First-principles data

compound & system & functional & remark & result \\
\hline
bare W(110) surface & reaction C6H5* + H2O → C6H6 + OH* at a full inhibitor layer of C6H6 (bound by C6H6 → C6H5* + ½ H2; 2.7 per nm²), 1.48 nm² surface unit cell & r2SCAN+rVV10 & this method missed its lab check on layers' densities and losses & transition-state energy relative to the separated reactants -0.29 eV; final-state energy with products adsorbed, relative to reactants at infinite separation -0.86 eV; reaction energy including product desorption, relative to the separated reactants 0.58 eV; E$_{des}$ of the gaseous product 1.45 eV \\
a-HfO$_{2}$ with a surface OH coverage of 6.7 per nm² & reaction SiMe2(nOct)(NMe2) → SiMe2(nOct)* + NMe2* (SiMe2(nOct)(NMe2) = (dimethylamino)dimethyl(octyl)silane), surface cell area 2.39 nm², p = 10 Pa & transition-state theory on HSE06-D3(BJ)//r2SCAN+rVV10 & r2SCAN+rVV10 missed its lab check on sticking probabilities; includes a rearrangement of the surface; one patch of a glass that a learned potential made; other bonds change too; the product can fall back, so it assumes a further step that takes 1 s; with estimated vibrations & log10(r$_{net}$ / s⁻¹) per site at 150 °C, competing reactions neglected -13.6; log10(r$_{net}$ / s⁻¹) per site at 250 °C, competing reactions neglected -11.5; log10(r$_{net}$ / s⁻¹) per site at 350 °C, competing reactions neglected -10.2; log10(r$_{net}$ / s⁻¹) per site at 450 °C, competing reactions neglected -10.9 \\
bare TiN(100) & GaCl3 adsorbed on a full inhibitor layer of butanethiol (bound by BuSH → C4H9S* + ½ H2; 5.6 per nm²), less one molecule per cell,, 1.78 nm² cell & r2SCAN+rVV10 & not checked against measurements; the reference layer relaxed to a lower form & adsorption energy of the intact molecule, negative when bound -0.52 eV \\
dried amorphous SiO2, with strained, exposed Si and 1.4 free OH per nm² & reaction Ru(EtCp)2 → RuC14H17* + H* (Ru(EtCp)2 = bis(ethylcyclopentadienyl)ruthenium) at a full inhibitor layer of butanethiol (bound by BuSH → C4H9S* + H*; 0.7 per nm²), 1.45 nm² cell, gas at 10 Pa & transition-state theory on rev-vdW-DF2//r2SCAN+rVV10 & not checked against measurements; from a constrained structure, not a true saddle; one patch of a glass that a learned potential made; the product can fall back, so it assumes a further step that takes 1 s; the slab has a lower form; with estimated vibrations & log10(r$_{net}$ / s⁻¹) per site at 150 °C, competing reactions neglected -19.1; log10(r$_{net}$ / s⁻¹) per site at 250 °C, competing reactions neglected -18.6; log10(r$_{net}$ / s⁻¹) per site at 350 °C, competing reactions neglected -18.2 \\
bare Cu(111) & reaction C4H11O3Si* + H2O → Si(nBu)(OH)3 + OH* at a full inhibitor layer of butyltrihydroxysilane (bound by Si(nBu)(OH)3 → SiC4H11O3* + ½ H2; 5.4 per nm²), 1.48 nm² cell & optB88-vdW//r2SCAN+rVV10 & r2SCAN+rVV10 missed its lab check on layers' densities and losses; a higher saddle may lie on the way; a lower path may exist & transition-state energy relative to the separated reactants 0.40 eV; largest E$_{a}$ from a path minimum 0.23 eV \\
a-Si$_{3}$N$_{4}$ surface bearing 4.3 NH$_{2}$ groups and 4.3 NH groups per nm² & reaction Ru(acac)2(CO)2 → RuC12H14O6* (in which the surface's Si-N bond parts; Ru(acac)2(CO)2 = bis(acetylacetonato)dicarbonylruthenium), 2.33 nm² surface unit cell & ωB97M-V//r2SCAN+rVV10 & not checked against measurements; its edge-sharing tetrahedra may be unusually reactive; one patch of a glass that a learned potential made; the slab has a lower form & final-state energy with products adsorbed, relative to reactants at infinite separation -0.84 eV \\
bare Ru(0001) surface & tris(tert-butoxy)(hydroxy)silane adsorbed on a full inhibitor layer of aniline (bound by aniline → C6H6N* + ½ H2; 1.9 per nm²), less one molecule per cell,, surface cell area 1.57 nm², p = 10 Pa & transition-state theory on optB88-vdW//r2SCAN+rVV10 & not checked against measurements; with estimated vibrations & log10 of the equilibrium fractional coverage by the intact molecule at 250 °C, ignoring reactions 0.0 \\